MACE-MPA-0 (machine-learned potential) predicts that CaAg$_{2}$SiSeS$_{3}$ in P1 (remark: doubtful: it relaxed to a cell whose proportions differ from the given one's by over 8%) has a v$_{t}$ (polycrystal) of 1.499 km/s and a Debye temperature from elastic wave velocities of 179.3 K. DFT-PBEsol gives Zn$_{2}$HfO$_{4}$ in C2/m a v$_{t}$ (polycrystal) of 2.522 km/s and a Debye temperature from elastic wave velocities of 360.5 K. DFT-PBEsol gives MnFe$_{2}$Pd$_{3}$ in P4/mmm (remark: not the ground state) a v$_{t}$ (polycrystal) of 2.838 km/s and a Debye temperature from elastic wave velocities of 396.5 K. PET-MAD-S 1.6 (machine-learned potential) predicts that FrRbCuAgTe2 in C2/m has a v$_{t}$ (polycrystal) of 1.559 km/s and a Debye temperature from elastic wave velocities of 158.0 K. DFT-PBEsol predicts that In2AlGaTe2Se2 in P1 has a v$_{t}$ (polycrystal) of 1.667 km/s and a Debye temperature from elastic wave velocities of 182.0 K. DFT-PBEsol predicts that Y3NbO7 in Cmcm has a v$_{t}$ (polycrystal) of 3.966 km/s and a Debye temperature from elastic wave velocities of 560.7 K. MACE-MPA-0+D3(BJ) (machine-learned potential) predicts that BaSrTaNbO$_{7}$ in P1 (remark: doubtful: it relaxed to a cell whose proportions differ from the given one's by over 8%) has a v$_{t}$ (polycrystal) of 2.010 km/s and a Debye temperature from elastic wave velocities of 250.1 K. MACE-MPA-0 (machine-learned potential) gives Co2RhNi3Zn6 in Immm a v$_{t}$ (polycrystal) of 2.397 km/s and a Debye temperature from elastic wave velocities of 346.0 K. PET-OMAD-S+D3(BJ) (machine-learned potential) gives LiCuInAlTe$_{3}$S in P1 a v$_{t}$ (polycrystal) of 1.821 km/s and a Debye temperature from elastic wave velocities of 206.5 K. PET-OMAD-S (machine-learned potential) gives CaInPd$_{2}$ in P4/mmm a v$_{t}$ (polycrystal) of 1.753 km/s and a Debye temperature from elastic wave velocities of 223.0 K. DFT-PBEsol gives TlAuI$_{2}$ in C2/m a v$_{t}$ (polycrystal) of 0.785 km/s and a Debye temperature from elastic wave velocities of 77.17 K. SevenNet-l3i5 (machine-learned potential) gives LaGd$_{2}$Pb$_{9}$ in P$\bar{3}$m1 a v$_{t}$ (polycrystal) of 0.833 km/s and a Debye temperature from elastic wave velocities of 90.58 K. DFT-PBEsol gives CdZn$_{2}$S$_{2}$Te in Imm2 a v$_{t}$ (polycrystal) of 2.125 km/s and a Debye temperature from elastic wave velocities of 247.3 K. DFT-PBEsol predicts that Ca$_{2}$Rh$_{3}$Li in R$\bar{3}$m has a v$_{t}$ (polycrystal) of 2.248 km/s and a Debye temperature from elastic wave velocities of 290.8 K. DFT-PBEsol predicts that Sr2PdTeO6 in C2/m has a v$_{t}$ (polycrystal) of 2.625 km/s and a Debye temperature from elastic wave velocities of 366.8 K. PET-MAD-S 1.6 (machine-learned potential) predicts that Be3HgS2Se2 in Fmm2 has a v$_{t}$ (polycrystal) of 2.878 km/s and a Debye temperature from elastic wave velocities of 362.1 K.